With r²SCAN, we obtain for CaSn3Se3S (Pm-3m) a ΔHf of -0.9 eV/atom.

With PET-MAD-S 1.6 (machine-learned potential), we obtain for AgLiS (Cmcm, orthorhombic) (remark: doubtful: it relaxed to a cell whose proportions differ from the given one's by over 8%) a ΔHf of -0.8 eV/atom.